Computed values

When CuGaAl2As2S2 [P-4m2] is calculated with r2SCAN, the hydrogenic donor binding energy is 29.8 meV, the donor Bohr radius is 24.2 Å and the ε_static (point-charge screening) is 10.0.

We ran r2SCAN on Mg3ZnSc8Se16 [P-4m2] and found that its hydrogenic donor binding energy is 30.2 meV, its donor Bohr radius is 15.8 Å and its ε_static (point-charge screening) is 15.0.

We ran r2SCAN+rVV10 on HgIn2GaSnP5 [C2221] and found that its hydrogenic donor binding energy is 4.4 meV, its donor Bohr radius is 113.9 Å and its ε_static (point-charge screening) is 14.3.

When Tl2WO6 [P2/c] is calculated with r2SCAN, the hydrogenic donor binding energy is 10.0 meV, the donor Bohr radius is 27.4 Å and the ε_static (point-charge screening) is 26.2.

When Ag2Hg2SiSe3S2 [C2] is calculated with r2SCAN, the hydrogenic donor binding energy is 6.1 meV, the donor Bohr radius is 62.8 Å and the ε_static (point-charge screening) is 18.7.

We ran r2SCAN on pyrite-type MgSe2 and found that its hydrogenic donor binding energy is 111.4 meV, its donor Bohr radius is 6.5 Å and its ε_static (point-charge screening) is 10.1.

We ran r2SCAN+rVV10 on CsRbCd2Cl6 [Pmn21] and found that its hydrogenic donor binding energy is 74.09 meV, its donor Bohr radius is 11.1 Å and its ε_static (point-charge screening) is 9.6.

We ran r2SCAN+rVV10 on CuZn2AlSe4 [I-42m] and found that its hydrogenic donor binding energy is 23.3 meV, its donor Bohr radius is 33.6 Å and its ε_static (point-charge screening) is 9.2.

We ran r2SCAN on MgCdZn2Te2Se2 [P21212] and found that its hydrogenic donor binding energy is 22.8 meV, its donor Bohr radius is 32.9 Å and its ε_static (point-charge screening) is 9.6.

When AgAu3Sc4O8 [P63/mmc] is calculated with r2SCAN, the hydrogenic donor binding energy is 61.0 meV, the donor Bohr radius is 8.7 Å and the ε_static (point-charge screening) is 13.2.

When In4Ga5P9 [I-4m2] is calculated with r2SCAN, the hydrogenic donor binding energy is 11.3 meV, the donor Bohr radius is 52.4 Å and the ε_static (point-charge screening) is 12.2.

When ScGaAl2O6 [Pna21] is calculated with r2SCAN, the hydrogenic donor binding energy is 49.8 meV, the donor Bohr radius is 10.6 Å and the ε_static (point-charge screening) is 13.5.

When LiAgHgGeS4 [Pc] is calculated with r2SCAN, the hydrogenic donor binding energy is 33.5 meV, the donor Bohr radius is 19.9 Å and the ε_static (point-charge screening) is 10.9.

When MgHg2ZnSe4 [I-42m] is calculated with r2SCAN+rVV10, the hydrogenic donor binding energy is 5.5 meV, the donor Bohr radius is 89.1 Å and the ε_static (point-charge screening) is 14.8.

When Y2Se3 [Pnma] is calculated with r2SCAN+rVV10, the hydrogenic donor binding energy is 22.3 meV, the donor Bohr radius is 18.3 Å and the ε_static (point-charge screening) is 17.5.

When Ba2Bi2O5 [P21/c] is calculated with r2SCAN, the hydrogenic donor binding energy is 13.9 meV, the donor Bohr radius is 16.7 Å and the ε_static (point-charge screening) is 31.4.

We ran r2SCAN+rVV10 on LiGa2AsS2 [I-4m2] and found that its hydrogenic donor binding energy is 35.6 meV, its donor Bohr radius is 22.2 Å and its ε_static (point-charge screening) is 9.1.

We ran r2SCAN+rVV10 on Ca2MgTe3 [P63/mmc] and found that its hydrogenic donor binding energy is 45.7 meV, its donor Bohr radius is 11.4 Å and its ε_static (point-charge screening) is 13.7.

We ran r2SCAN on In2GaN3 [Pna21] and found that its hydrogenic donor binding energy is 6.9 meV, its donor Bohr radius is 84.3 Å and its ε_static (point-charge screening) is 12.5.

When Tb2CdS4 [Fd-3m] is calculated with r2SCAN, the hydrogenic donor binding energy is 21.67 meV, the donor Bohr radius is 23.9 Å and the ε_static (point-charge screening) is 13.8.

We ran r2SCAN on SiC [P42/mnm] and found that its hydrogenic donor binding energy is 54.2 meV, its donor Bohr radius is 13.4 Å and its ε_static (point-charge screening) is 9.9.

We ran r2SCAN+rVV10 on Zn4Sb5I [I-4] and found that its hydrogenic donor binding energy is 4.3 meV, its donor Bohr radius is 110.2 Å and its ε_static (point-charge screening) is 15.1.

We ran r2SCAN on Tb2ZnS4 [Pnma] and found that its hydrogenic donor binding energy is 74.74 meV, its donor Bohr radius is 7.1 Å and its ε_static (point-charge screening) is 13.8.

When Zn8TeSe7 [F-43m] is calculated with r2SCAN, the hydrogenic donor binding energy is 19.1 meV, the donor Bohr radius is 38.6 Å and the ε_static (point-charge screening) is 9.7.